At the rev-vdW-DF2 level, Sc in place of one Ta atom 3.3 Å below the N-terminated ε-TaN(10-11) surface shows a height of Sc above the clean surface's top atoms of -3.31 Å, a displacement of Sc from the lattice site of 0.01 Å, a distance from Sc to the nearest N of 2.09 Å, a distance from Sc to the nearest Ta of 2.91 Å, a Bader charge of Sc of 1.48 e and a largest displacement of a host atom of 0.08 Å. At the r2SCAN on r2SCAN+rVV10 geometries level, the reaction Si-O + HBr → Si-Br + H-O of one molecule with one Si-O bond in hydrogen-free a-SiOC containing 9 at.% carbon (Si42C10O64 cell) (attack at the Si of one SiO4 unit, 1.63 Å bond taken as typical, leaving O shared by 2 Si with a bridging angle of 134°) (remark: not checked against measurements; the glass is a bond-switching model) shows an energy of the molecule beside the bond before it reacts (relative to the free gas and the empty glass) of -0.06 eV. According to PBEsol on HSE06 geometries, a vacancy–Ti defect pair (V_Mg–Ti_Mg) in rock-salt MgO (charge -2, spin 1, about C2v symmetry, nucleus: O with 6 Mg at 2.07 to 2.18 Å, 4.7 Å from the atom with the most spin, mean of 4 alike) has an isotropic ¹⁷O hyperfine coupling a of -1.50 MHz, an axial ¹⁷O hyperfine coupling b (A∥ = a + 2b) of -0.13 MHz, a quadrupole coupling eQVzz/h of ¹⁷O of 0.25 MHz and a net spin on the atom (in its Voronoi cell) of 0.001 electrons. At the r2SCAN on HSE06 geometries level, In on Ga's site next to a vacancy of O in β-Ga2O3 (C2/m) (charge +1, spin 1/2, on the Ga site with 4 O at a mean 1.84 Å and the O site with 3 Ga at a mean 1.91 Å, about Cs symmetry, nucleus: O with 2 Ga at 1.82 to 1.92 Å and 1 In at 2.05 Å, 2.05 Å from the atom with the most spin, mean of 2 alike) (remark: this charge is never the stable one; in a test radical the isotropic part was over 25% off the all-electron value) shows an isotropic ¹⁷O hyperfine coupling a of -31.5 MHz and an axial ¹⁷O hyperfine coupling b (A∥ = a + 2b) of -10.5 MHz. At the optB88-vdW//rev-vdW-DF2 level, scission of surface-bound SiH(CH3)3 into surface-bound SiH(CH3)2 and CH3 on Ir(111) predosed with F to 11.6 atoms/nm² (cell cross-section 1.03 nm^2) (remark: the same calculation in rev-vdW-DF2 missed its lab check on clean surfaces' barriers; any barrier to entering the layer is left out; only an estimate, as no saddle converged) shows an energy of the transition state relative to the gas-phase reactant of -1.60 eV. At the DFT-PBEsol level, the band of the antisymmetric Si-O stretch of OH bonded to Si (one mode per cell) at the reacting site after the step Si-O-H* + HfCl4 → Si-O-HfCl3* + HCl (earlier: SiCl4 binds at O-H and loses Cl as HCl, then H2O replaces the grafted group's Cl with OH, releasing HCl (three times)) on α-cristobalite SiO2(101) with 4.9 single silanols per nm² (1.6 nm² cell) (remark: such values missed their lab check in r2SCAN+rVV10; the product may have lower forms) shows a harmonic wavenumber of 965 cm-1. At the harmonic transition-state theory on r2SCAN+rVV10//rev-vdW-DF2 level, the reaction Rh(CH2CHCHCH2)(Cp)* → Rh(CH2CHCHCH2)* + (Cp)* on Rh(111) precovered with 12.7 H per nm² (cell cross-section 1.57 nm^2) (remark: the same calculation in rev-vdW-DF2 missed its lab check on clean surfaces' barriers; the slab's lower magnetic state isn't used; may be too fast, as any rise to the separated fragments isn't counted) shows a log10 of the reaction probability per collision from the gas (300 °C, if the layer doesn't block it) of 0.0. At the RPBE//r2SCAN+rVV10 level, the reaction Hf(OCH3)4* → Hf vacancy + Hf(OCH3)4(g) at a top Hf atom (originally bonded to 6 F) on amorphous form of HfF4 (1.39 nm^2 surface supercell) (remark: not checked against measurements; a state may be metastable; one site of one small amorphous model) shows a desorption energy of the etch product of 0.59 eV. According to HISS, interstitial oxygen close to the interface of SiO2 with the (001) face of silicon (model 2) (5.7 Å from interface 2 on the a-SiO2 side, q = 0: 1 O + 1 Si neighbours, q = -2: 2 Si neighbours) (remark: one site in one model; a metastable level in HSE06; the same calculation in HSE06 missed its lab check) has a transition level above valence band of Si (0/-1) of 1.19 eV and a transition level above valence band of Si (-1/-2) of 0.71 eV. At the r2SCAN on HSE06 geometries level, a N–Si defect pair (N_i–Si_Hf) in monoclinic HfO2 (charge +2, spin 1/2, about C1 symmetry, nucleus: O with 1 Si at 1.64 Å and 2 Hf at 2.08 to 2.15 Å, 2.68 Å from the atom with the most spin) (remark: in a test radical the isotropic part was over 25% off the all-electron value) shows an isotropic ¹⁷O hyperfine coupling a of -4.46 MHz and an axial ¹⁷O hyperfine coupling b (A∥ = a + 2b) of -2.78 MHz. At the HSE06 on r2SCAN geometries level, an O atom (of a hydroxyl; neighbours In at 2.25 Å (which has 6 O), In at 2.36 Å (6 O), In at 2.37 Å (4 O); H at 0.999 Å; 1.0 Å from the defect) at interstitial H (charge -1; as a hydroxyl; nearest metals In at 2.6 Å, In at 2.6 Å, In at 2.7 Å, Ga at 3.1 Å and In at 3.1 Å) in amorphous multicomponent oxide with In, Ga and Zn cations in a mole ratio of 4:1:1 (remark: such values missed their lab check; a learned potential made the glass; metals trap two of the electrons, and in HSE06 such forms are almost never as stable as charge +1; includes a lasting rearrangement of the glass) shows a quadrupole coupling C_Q of ¹⁷O of -3.89 MHz and a field-gradient asymmetry η of 0.86. According to HSE06 (partly with r2SCAN force constants) + T-matrix and Boltzmann transport, Mo on Si's site in 4H-SiC (P63mc) (4H polytype, quasi-cubic (k) Si site, charge +1, 1 unpaired electron, no free-carrier scattering, 1e20 defects/cm³) (remark: the same calculation in r2SCAN missed its lab check on dopants that give free carriers; leaves out scattering by the defect's spin or reorientation; rough, as its electronic state depends on the k-points; the force constants are rough) has a mean phonon-defect scattering rate from the mass change alone (2 THz) of 0.50 ns⁻¹, a mean phonon-defect scattering rate from the mass change alone (3 THz) of 3.5 ns⁻¹, a mean phonon-defect scattering rate from the mass change alone (4 THz) of 19 ns⁻¹, a mean phonon-defect scattering rate from the mass change alone (6 THz) of 320 ns⁻¹, a mean phonon-defect scattering rate from the mass change alone (8 THz) of 91 ns⁻¹ and a mean phonon-defect scattering rate from the mass change alone (12 THz) of 60 ns⁻¹. According to PBEsol on HSE06 geometries, an O–H defect pair (O_i–H_i) in cubic O3Y2 (Ia-3) (charge 0, spin 1/2, about C1 symmetry, nucleus: Y with 7 O at 2.25 to 2.47 Å, 2.47 Å from the atom with the most spin) (remark: this charge is never the stable one; the isotropic part lacks core polarization) has an isotropic ⁸⁹Y hyperfine coupling a of 0.61 MHz and an axial ⁸⁹Y hyperfine coupling b (A∥ = a + 2b) of -1.29 MHz. At the ωB97M-V/C-PCM//B3LYP-D4 level, the reaction of the TiO2 model cluster Ti(OH)3-OTi(OH)3 with two molecules of HF in water that breaks the Ti–O bond (microsolvated by 3 additional H2O, c(preassociated etchant) = 1 mol/L, entering ligand first adds to the metal center) (remark: this method missed its lab check; the change with temperature is unreliable; the metal has fewer neighbors than in many solids, so may react far more easily than its film; the metal may hold too few waters; ωB97M-V's barriers on metals are below measured ones; forms with a further bridge, which can be much lower, were left out) shows a log10 of the Eyring rate per bond in s⁻¹ (80 °C, 1 mol/L of preassociated etchant) of 3.9. At the DFT-PBEsol level, Cu diffusion along the Σ13 (31-40)[0001] symmetric tilt grain boundary in hcp Ru (remark: the same calculation in r2SCAN missed its lab check) shows an activation energy including any defect formation (along [0001]) of 2.97 eV, an activation energy including any defect formation (along [5-720]) of 3.10 eV, an activation energy in the easiest direction minus the bulk's of -2.05 eV and an activation energy in the easiest direction minus the bulk's, plus the segregation energy of -2.83 eV. At the r2SCAN+rVV10 level, a freestanding (111)-oriented HfO2 thin film 6 cation layers thick, cut from the ferroelectric orthorhombic Pca2_1 phase (c as the polar axis, 1×2 supercell of area 90 Å², positive and negative faces capped with 2 OH⁻ and 2 H⁺ respectively, 1 Hf replaced by Si in the cation layer nearest the positive face) (remark: not checked against measurements) shows a mean change on doping in the bond vectors of cation layer 1 (counted from the polarization's positive face) of 0.49 Å, a mean change on doping in the bond vectors of cation layer 2 (counted from the polarization's positive face) of 0.15 Å, a mean change on doping in the bond vectors of cation layer 3 (counted from the polarization's positive face) of 0.04 Å, a mean change on doping in the bond vectors of cation layer 4 (counted from the polarization's positive face) of 0.02 Å, a mean change on doping in the bond vectors of cation layer 5 (counted from the polarization's positive face) of 0.00 Å and a mean change on doping in the bond vectors of cation layer 6 (counted from the polarization's positive face) of 0.00 Å. At the DFT-PBEsol level, a single Bi adatom at a close-packed step of Cu(100) (remark: the same calculation in r2SCAN+rVV10 missed its lab check on metal adatoms) shows an adsorption energy at the step's foot, from the free atom (negative if bound) of -4.086 eV. At the r2SCAN on r2SCAN+rVV10 geometries level, a surface Ti atom (bonded to 6 O; 1.5 Å below the adsorbate-free surface's top heavy atom) beside intact adsorbed SiCl4 on hydroxylated anatase TiO2(001), with 4.7 terminal OH per nm² (coverage 0.78 per nm²) (remark: the real surface's full reconstruction is left out) shows a Bader charge of Ti (ground state) of 2.34 e. At the PBEsol on rescaled RPBE geometries level, a Cl interstitial in Fe (Im-3m) (ferromagnetic, HCl and H2 partial pressures of 1 bar each, assuming no compound formation) (remark: not checked against measurements; the small cell strains the interstitial, raising its energy) shows a log10 of the solubility in Cl atoms per host atom (100 °C) of -80.2, a log10 of the solubility in Cl atoms per host atom (400 °C) of -46.5 and a log10 of the solubility in Cl atoms per host atom (800 °C) of -30.8. At the r2SCAN+rVV10 level, one Ga atom on free-standing monolayer 1H-MoS2 with three empty S columns about one ring (remark: not checked against measurements; leaving the opening costs more) shows a barrier to pass through the sheet from where it lands of 0.91 eV and a barrier to pass through the sheet from its deepest site of 0.92 eV. At the DFT-r2SCAN level, a near-interface O vacancy in polar-face SiO2/4H-SiC interface model 3 (5.6 Å into the amorphous SiO2 from interface 1, the Si face, (0001), of 4H-SiC against SiO2, total charge 0, reaction: Si-Si + H2 → Si-H + H-Si) (remark: one path at one site in one model; may include a change elsewhere in the stack; not checked against measurements) shows an energy of the initial state relative to the neutral site alone and H2 in the gas of -0.02 eV, an energy of the transition state relative to the neutral site alone and H2 in the gas of 1.91 eV and an energy of the final state relative to the neutral site alone and H2 in the gas of -1.42 eV. At the r2SCAN+rVV10 level, a free-standing (001) slab of monoclinic (P21/c) HfO2 with 6 cation layers (p(2×1), clean surfaces, 1 substitutional Ta at Hf sites with 1 N at O sites per 53 Å² cell, dopants in the second cation layer from the surface) (remark: not checked against measurements) shows a shortest distance from Ta to N of 1.96 Å and a mean change in the bond vectors far from the dopants of 0.01 Å. At the B3LYP-D4/C-PCM level, the third transition state in the aqueous cleavage of the Si-O bond of Si(OH)2-O in the ring Si(OH)2O(SiH2O)4 (a cluster model of SiO2) by HF with H3PO4 (3 further explicit waters, etchant at 1 mol/L, its parts already together, associative path; at this point: Si-O breaks) shows a Si-O distance (bond to the leaving group) of 2.278 Å and a magnitude of the imaginary frequency of 126 cm-1. According to r2SCAN ΔSCF on r2SCAN+rVV10 geometries, a surface O atom (bonded to H and Zr, and to Zr of the adsorbate; 0.4 Å above the adsorbate-free surface's top heavy atom) beside intact adsorbed ZrCp(NMe2)3 on hydroxylated m-ZrO2(-111) slab with 4.5 bridge-bonded OH per nm² of surface (adsorbed at a surface density of 0.75 × 10¹⁴ per cm²) (remark: its lab check passed, but had no case like this; partly dissociated, with a bond stretched by over 18%; a bond of the surface opens) has a core-level O 1s binding energy (from the vacuum level of the adsorbate-free surface, calibrated to one measured line) of 535.91 eV, a core-level O 1s binding-energy shift (relative to the substrate's own line) of 1.25 eV, an initial-state part of the O 1s shift (relative to the substrate's own line) of 0.57 eV and a final-state (screening) part of the O 1s shift (relative to the substrate's own line) of 0.68 eV.